Calculated properties

Crystal & Symmetry & Case & Theory & Energy above the convex hull with all hydrogen removed [meV atom⁻¹] \\
\hline
AlHLaSi & I41md & element: H & r2SCAN meta-GGA & -56 \\
Al3H2La2Si & P1 & element: H & r2SCAN meta-GGA & 5 \\
AlGaHLa & I41md & element: H & r2SCAN meta-GGA & 17 \\
La2Al3GeH2 & P1 & element: H & r2SCAN meta-GGA & 0.0 \\